Computed values

Formula & Case & Method & Remark & Result \\
\hline
surface reaction CH3CH2CH2CH3_ads → CH3CH2CH2CH2_ads + H_ads on single-crystal Rh(211) & - & harmonic transition-state theory on RPBE//rev-vdW-DF2 & the reactant is unbound in this method, so this means little & log10 of the forward rate constant in s⁻¹ (200 °C) 5.2; log10 of the forward rate constant in s⁻¹ (300 °C) 6.4; log10 of the forward rate constant in s⁻¹ (400 °C) 7.3 \\
reaction Al(iPr-amd)* → Al* + iPr-amd* on Cu(111) & iPr-amd: N,N'-diisopropylacetamidinate & harmonic transition-state theory on rev-vdW-DF2 & this method missed its lab check on barriers & log10 of the forward rate constant in s⁻¹ (200 °C) -9.0; log10 of the forward rate constant in s⁻¹ (300 °C) -5.5; log10 of the forward rate constant in s⁻¹ (400 °C) -3.1; log10 of the backward rate constant in s⁻¹ (300 °C, per site at unit coverages) 11.1 \\
surface reaction CCOH_ads → CCO_ads + H_ads on single-crystal Ru(10-15) & - & harmonic transition-state theory on optB88-vdW//rev-vdW-DF2 & the same calculation in rev-vdW-DF2 missed its lab check on barriers & log10 of the forward rate constant in s⁻¹ (200 °C) 2.8; log10 of the forward rate constant in s⁻¹ (300 °C) 4.6; log10 of the forward rate constant in s⁻¹ (400 °C) 5.8; log10 of the backward rate constant in s⁻¹ (300 °C, per site at unit coverages) 0.5 \\
splitting of chemisorbed CH3CH2CH into adsorbed CH3CH2C and a hydrogen adatom on Al-terminated RuAl(100) & - & harmonic transition-state theory on RPBE//rev-vdW-DF2 & - & log10 of the forward rate constant in s⁻¹ (200 °C) -3.7; log10 of the forward rate constant in s⁻¹ (300 °C) -0.8; log10 of the forward rate constant in s⁻¹ (400 °C) 1.3; log10 of the backward rate constant in s⁻¹ (300 °C, per site at unit coverages) 5.3 \\
dissociation of CH3C(CH)CH* into CH3C(C)CH* and H* on N-terminated ε-TaN(10-11) & - & harmonic transition-state theory on rev-vdW-DF2 & this method missed its lab check on barriers; the barrier may be far too high, as the path may not begin at the reactant's lowest pose & log10 of the forward rate constant in s⁻¹ (200 °C) 3.9; log10 of the forward rate constant in s⁻¹ (300 °C) 5.4; log10 of the forward rate constant in s⁻¹ (400 °C) 6.5; log10 of the backward rate constant in s⁻¹ (300 °C, per site at unit coverages) 3.6 \\
dissociation of adsorbed C2H5 into adsorbed CH3 and CH2 on the Si-terminated NiSi2(111) surface & - & harmonic transition-state theory on optB88-vdW//rev-vdW-DF2 & the same calculation in rev-vdW-DF2 missed its lab check on barriers & log10 of the forward rate constant in s⁻¹ (200 °C) -14.3; log10 of the forward rate constant in s⁻¹ (300 °C) -9.5; log10 of the forward rate constant in s⁻¹ (400 °C) -6.1; log10 of the backward rate constant in s⁻¹ (300 °C, per site at unit coverages) -6.1 \\
the reaction Mo((CH3)3CN)2(CH3)Cl* + H* → Mo((CH3)3CN)2Cl* + CH4* on Mo(110) & - & harmonic transition-state theory on optB88-vdW//rev-vdW-DF2 & the same calculation in rev-vdW-DF2 missed its lab check on barriers; a ligand is bound by another atom than usual; further bonds break past the saddle & log10 of the forward rate constant in s⁻¹ (200 °C, per site at unit coverages) 0.7; log10 of the forward rate constant in s⁻¹ (300 °C, per site at unit coverages) 2.8; log10 of the forward rate constant in s⁻¹ (400 °C, per site at unit coverages) 4.3 \\
the reaction CH3CCHC* → CH2CCHC* + H* on Al/Ir-terminated IrAl(110) & - & harmonic transition-state theory on rev-vdW-DF2 & this method missed its lab check on barriers & log10 of the forward rate constant in s⁻¹ (200 °C) 5.9; log10 of the forward rate constant in s⁻¹ (300 °C) 6.9; log10 of the forward rate constant in s⁻¹ (400 °C) 7.6; log10 of the backward rate constant in s⁻¹ (300 °C, per site at unit coverages) 5.4 \\